DFT results

1. tetragonal diplatinum silicide (112)/tetragonal tin dioxide (100) interface: r2SCAN+rVV10 shortest interatomic distance across the interface 1.70 angstrom, interface dipole potential -1.13 eV
2. cubic aluminum(111)/orthorhombic Bi2TeO6(111) interface: r2SCAN+rVV10 shortest interatomic distance across the interface 1.70 angstrom, interface dipole potential 0.174 eV
3. hexagonal PtSb(10-10)/cubic sodium hydride (100) interface, coincidence cell 2: r2SCAN+rVV10 shortest interatomic distance across the interface 1.89 angstrom, interface dipole potential 1.14 eV
4. tetragonal Nb5Se4(100)/cubic zinc selenide (110) interface: r2SCAN+rVV10 shortest interatomic distance across the interface 2.61 angstrom, interface dipole potential -0.203 eV
5. hexagonal manganese antimonide (10-10)/cubic sodium bromide (110) interface: r2SCAN+rVV10 shortest interatomic distance across the interface 3.14 angstrom, interface dipole potential 1.00 eV
6. Pnma Ni2Si(001) on Fm-3m CdF2(111): r2SCAN+rVV10 shortest interatomic distance across the interface 1.67 angstrom, interface dipole potential 0.252 eV
7. P63/mmc Ti(0001) on F-43m AlSb(110), fit 3: r2SCAN+rVV10 shortest interatomic distance across the interface 2.49 angstrom, interface dipole potential 0.432 eV
8. tetragonal iridium oxide (100)/rhombohedral lanthanum aluminate (10-14) interface: r2SCAN+rVV10 shortest interatomic distance across the interface 1.90 angstrom, interface dipole potential 1.32 eV